Simulation summary

r²SCAN predicts that fluorite-type copper dialuminide [Fm-3m] (spin-orbit: if heavy) has a r2SCAN resistivity of a square wire of width 8 nm at 300 K, including any spin-orbit correction of 12.6 μΩ cm.
Boltzmann equation in PET-MAD, on a structure that the potential relaxed and DFT didn't gives CdIn2P4Sn [I-4] (temperature: 300) a Tr(κ_L)/3 at 300 K (BTE, ML interatomic potential) of 25.93 W/mK, a largest eigenvalue of the κ_l tensor at 300 K (MLIP + BTE) of 26.39 W/mK, a smallest eigenvalue of κ_lat (ML potential, phonon BTE, T = 300 K) of 25.00 W/mK, a MLIP-based Boltzmann-transport lattice thermal conductivity anisotropy (highest/lowest direction) at 300 K of 1.06, a Tr(κ_L)/3 of the isotope-pure crystal at 300 K from the phonon Boltzmann equation with an ML interatomic potential of 27.05 W/mK and an average phonon linewidth-to-frequency ratio at 300 K from the Boltzmann transport equation with a machine-learned interatomic potential of 0.38 %.
r2SCAN+rVV10 predicts that Cs3I4Tl [Im-3m] has a volume of 44.3 Å³/atom.
r2SCAN+DMFT at 600 K with a fixed double counting, paramagnetic, with an assumed rate for phonons predicts that Al4Fe2Ga2Ru9Ta [P-1] has a ρ_DMFT(600 K) of 189 μΩ cm.
HSE gives Cl3F12In2P2Sb [P1] a calculated smallest direct band-gap energy E_g,dir of 4.70 eV.
r²SCAN predicts that Al3Cu12Si4 [I-43d] has a modulus of rigidity of 28 GPa and a Young's modulus E of 78 GPa.
r²SCAN predicts that rock-salt yttrium monoxide has a calculated VBM–CBM gap of 0.00 eV.
r2SCAN+rVV10 gives BiN2Nd2 [I4/mmm] a current spin polarization P (majority minus minority) of -19 %, a Fermi velocity (RMS average) of 5.99 10⁵ m/s, a ħω_p (minimum over directions) of 1.69 eV, a resistivity–mean free path product of 18.7 10⁻¹⁶ Ω m², a minimum ρλ over the transport axes of 13.7 10⁻¹⁶ Ω m² and a resistivity–mean free path product along the least favorable axis of 69.0 10⁻¹⁶ Ω m².